Simulation summary

| compound | symmetry | system | method | remark | result |
|---|---|---|---|---|---|
| gaseous MoCpH(CO) | - | name: carbonyl(cyclopentadienyl)hydridomolybdenum | ωB97X-D3(BJ) | - | net atomic charge of molybdenum in the Hirshfeld scheme 0.42 e; q_Hirshfeld(Cp) -0.07 e; Hirshfeld charge on the terminal H atom bonded to the central Mo -0.12 e; sum of Hirshfeld atomic charges over the CO ligand -0.23 e |
| dissociation of an isolated TaCl4 molecule into TaCl3 and Cl⁻ upon capture of a free electron | - | - | r²SCAN-D4//ωB97X-D3(BJ) | not checked against measurements; a ground state's spin is unsure | thermochemical threshold at 0 K 0.87 eV |
| alpha-Al2O3 | R-3c, No. 167 | Rh(i) defect, net spin moment: 1 μB for charge 0, 0 μB for charge -1 | HISS | such values missed their lab check | vertical photoluminescence energy for electron capture at charge 0 0.71 eV; optical ionization energy (vertical) for electron detrapping from charge -1 4.83 eV; vertical emission energy for radiative capture of a hole by the defect in charge state -1 4.61 eV; vertical photoionisation energy for hole release from charge state 0 8.74 eV |
| LiZrSe2 | P-3m1, No. 164 | r2SCAN-relaxed structure | r²SCAN + Boltzmann transport with a constant relaxation time | this method missed its lab check on Hall coefficients for a constant mean free path; the lattice has imaginary phonons at 295 K in one or more functionals; so anisotropic that a polycrystal's value can lie far from the mean | initial slope dρ_H/dB of the ordinary Hall resistivity for B ∥ a at 295 K (negative if electron-like) -0.249 ×10⁻¹⁰ m³/C; 295 K low-field ordinary Hall coefficient (B along c, electrons negative, holes positive) -2.72 ×10⁻¹⁰ m³/C; direction-averaged ordinary low-field Hall coefficient RH at 295 K (negative for electrons) -1.07 ×10⁻¹⁰ m³/C |
| c-Si | - | N(Si)-C(Si), charge 0, C3v symmetry, atom: the defect's N, with 3 Si as neighbours | DFT-r2SCAN | - | on-site force constant along the stiffest axis (all other atoms fixed) 19.4 eV/Å²; intermediate principal value of the onsite force-constant tensor Φii (all other atoms clamped) 19.1 eV/Å²; on-site IFC (softest axis, other atoms fixed) 5.89 eV/Å² |
| Ge–Cl bond-breaking reaction of Ge(OH)3-Cl with HF in water | - | plus 3 explicit H2O, etchant conc. 1 M, proceeding associatively | LC-ωPBE-D3(BJ)/SMD//B3LYP-D4 | this method missed its lab check | G(reactant complex) − G(separated reactants) at 25 °C 18.0 kJ mol⁻¹; activation free energy ΔG‡ from the isolated reactants to TS1 at 25 °C (H transfer with formation of the Ge-F bond) 37.1 kJ mol⁻¹; relative free energy ΔG of the adduct IM1 at 25 °C (separated reactants taken as zero) 15.6 kJ mol⁻¹; free energy of the hydrogen-transfer transition state TS2 with respect to the isolated reactants at 25 °C 15.4 kJ mol⁻¹; Gibbs energy ΔG of the 2nd intermediate (addition complex) relative to the infinitely separated reactants at 25 °C 10.2 kJ mol⁻¹; Gibbs free energy change from the separated reactants to the product complex at 25 °C 19.8 kJ mol⁻¹ |
| clean TiN(100) versus NH2/NH-terminated amorphous Si3N4 (4.3 and 4.3 nm⁻², respectively) | - | initial uptake of RuO4 after the inhibitor trichloro(propyl)silane (100 Pa; a layer with a one-molecule gap in each cell wherever it stays), under 10 Pa of precursor | transition-state theory on r²SCAN+rVV10 (no better than guessing on published processes) | this method missed its lab check on sticking probabilities; first steps on ideal surfaces, not a film's selectivity; one patch of a glass that a learned potential made; the limits are for a further step that takes 1 s or no time; the slab has a lower form; this approach missed its lab check on selectivity; uptake on Si3N4 is rough; uptake on TiN(100) may be too high | lower end of the estimated range of log10 of the TiN(100) versus Si3N4 uptake-rate ratio at 250 °C 6.2; lower end of the estimated range of log10 of the TiN(100) versus Si3N4 uptake-rate ratio at 350 °C 5.9; upper limit of log10 of the uptake rate on TiN(100) over that on Si3N4 at 250 °C 7.4; upper limit of log10 of the uptake rate on TiN(100) over that on Si3N4 at 350 °C 8.9 |
| beta-Si3N4 | - | C(Si)-C(N), q = +3, 3-fold coordinated N site, host N–Si bond lengths 1.73–1.74 Å | DFT-r2SCAN | such values missed their lab check | N 1s BE(defective) − BE(pristine), initial state only, single atom, 2nd highest value of 3 kinds of site at 3.1 Å from the defect centre 1.35 eV; N 1s binding energy shift from the defect-free crystal in the initial-state approximation, for one atom 3.1 Å from the defect centre (highest value of 3 site types at this distance) 1.77 eV; Si 2p binding energy shift relative to defect-free bulk in the initial-state approximation (single atom 3.1 Å from the defect centre) 1.83 eV; initial-state Si 2p ΔBE referenced to the defect-free host (1 atom, distance to defect center 3.2 Å, algebraic minimum over 2 nonequivalent sites at that distance) 1.30 eV; initial-state chemical shift of the silicon 2p binding energy, referenced to the perfect lattice, for the atom with the higher value of 2 distinct kinds lying 3.2 Å from the centre of the defect 1.54 eV; Si 2p binding energy shift relative to defect-free bulk in the initial-state approximation (single atom 3.3 Å from the defect centre) 1.79 eV |
| SiH3I* dissociation to SiH3* + I* over Si-terminated TiSi(210) (lattice constants b < c < a) | - | - | RPBE//rev-vdW-DF2 | not checked against measurements | energy of reaction with all species adsorbed separately -0.06 eV |
| Zr-doped rutile TiO2 (1 Zr replacing Ti in 8 formula units) | - | (101)-oriented film, in-plane lattice parameters fixed to those of SnO2, space group P1 | r²SCAN+rVV10 | not checked against measurements; for one orientation of the dopants | mean titanium–ligand distance 1.951 Å; minimum bond length around Ti 1.852 Å; ECoN(Ti) 5.4; maximum Ti displacement from the ideal position 0.24 Å; mean zirconium–ligand distance 2.095 Å; minimum bond length around Zr 2.056 Å |
| two-atom system of uncharged P and Ti in free space | - | energies in the center-of-mass system, collision at zero impact parameter, lowest state found | scalar-relativistic Hartree-Fock | not checked against measurements | distance of closest approach at 3 eV 1.800 Å; distance of closest approach at 10 eV 1.498 Å; distance of closest approach at 30 eV 1.218 Å; distance of closest approach at 100 eV 0.939 Å; distance of closest approach at 300 eV 0.692 Å; distance of closest approach at 1000 eV 0.4479 Å |
| amorphous In-Ga-Zn oxide (In:Ga:Zn = 1:3:6) | - | O atom (bonded to 2 Ga and 2 Zn at 1.85 to 2.16 Å), defect-free, quenched sample 3 | LAK on r²SCAN geometries | such values missed their lab check; a learned potential made the glass | ¹⁷O NMR quadrupolar coupling parameter C_Q 3.63 MHz |